Formula & Case & Theory & Remark & Energy of the heaped or upright form relative to the flat-lying form [eV] \\
\hline
a 2-atom Mn cluster on TiN(111), with a full layer of F in the places of the next N & unreacted with the surface & RPBE & the same calculation in r2SCAN+rVV10 missed its lab check; its magnetic state differs between methods; an idealized termination & 0.10 \\
Pd_6/1T-SnS$_2$ (monolayer) & no chemical reaction with the support & r²SCAN+rVV10 & this method missed its lab check; a larger cell may hold a lower, longer shape; rests on an intact structure that is metastable against reacting with the surface; the flat form isn't level & 0.90 \\
Cu_4/θ-TaN(0001) with 1 ML NH occupying the next N sites & no chemical reaction with the support & RPBE & the same calculation in r2SCAN+rVV10 missed its lab check; another search's cluster is lower in this method; rests on an intact structure that is metastable against reacting with the surface; the flat form may be barely stable, or a saddle; an idealized termination & -1.76 \\
Mg_3 cluster on the clean NiAl(110) surface & no chemical reaction with the support & r²SCAN+rVV10 & this method missed its lab check & 1.04 \\
Ag_3/ML-MoSe$_2$ (ML = monolayer) & no chemical reaction with the support & r²SCAN+rVV10 & this method missed its lab check; the program warned about an electronic state & -0.21 \\
cluster of 4 gold atoms on a silanized, (101)-oriented α-cristobalite SiO$_2$ substrate with 2.4 trimethylsilyloxy and 2.4 OH groups per square nanometre & no chemical reaction with the support & r²SCAN+rVV10 & this method missed its lab check; may include a change of the surface itself; an atom lies within the surface; the flat form isn't level & 0.06 \\
a 5-atom In cluster on bare β-Si3N4(0001) & unreacted with the surface & DFT-PBEsol & the same calculation in r2SCAN+rVV10 missed its lab check; the heaped form may be barely stable, or a saddle; the surface is metastable, as it has a lower form & 0.92 \\
a 6-atom Mg cluster on monolayer 1T-PtSe2 & unreacted with the surface & r²SCAN+rVV10 & this method missed its lab check; a larger cell may hold a lower, longer shape; rests on an intact structure that is metastable against reacting with the surface; the flat form isn't level & -0.31 \\
Fe_6/1T-HfS$_2$ (monolayer) & no chemical reaction with the support & r²SCAN+rVV10 & this method missed its lab check; rests on an intact structure that is metastable against reacting with the surface; its magnetic state differs between methods; the flat form isn't level & -0.30 \\
Ir_4 on clean monoclinic WO$_3$(001) & no chemical reaction with the support & r²SCAN+rVV10 & this method missed its lab check & 1.05 \\
Bi_6 on bare Ge(100)-p(2×2) featuring buckled surface dimers, no passivation & no chemical reaction with the support & DFT-PBEsol & the same calculation in r2SCAN+rVV10 missed its lab check; may include a change of the surface itself & 0.43 \\
a 6-atom Nb cluster on Ag(111) & unreacted with the surface & DFT-PBEsol & the same calculation in r2SCAN+rVV10 missed its lab check & 0.41 \\
Sn_4 cluster on the clean TaC(100) surface & no chemical reaction with the support & RPBE & the same calculation in r2SCAN+rVV10 missed its lab check & 0.49 \\